First-principles data

When CdPb₂SeO₆ (space group Fm3̄m) is calculated with rev-vdW-DF2 (remark: doubtful: the gap is so narrow that the bands may be inverted), the average electron effective mass is 0.31 m_0.
We ran vdW-DF2 on C₂₂H₁₈B₂ (space group P2₁/c) (pressurized to 2 GPa) and found that its average electron effective mass is 1.67 m_0.
When Al₂Ga₂P₃Sb (space group Cm) is calculated with GAM (remark: doubtful), the average electron effective mass is 0.19 m_0.
We ran HSE06+D3(BJ) on C₁₅H₇Cl₂N₄O₂ (space group P2₁/c) (pressurized to 1 GPa) and found that its average electron effective mass is 1.15 m_0.
We ran GGA-PBEsol on Cs3MnO4 (space group I-42m) (on the lattice of Cs3ReO4) and found that its average electron effective mass is 1.40 m_0.
We ran GAM on Na₂H₄InO₄I (space group P4/nmm) and found that its average electron effective mass is 0.39 m_0.
When WSe₂ (space group P6̄m2) ((0001) in-plane biaxial strain of +3%) is calculated with r2SCAN+rVV10, the average electron effective mass is 0.44 m_0.
We ran TASK on Zn₃Mg₃Se₂Te₄ (space group P3m1) and found that its average electron effective mass is 0.24 m_0.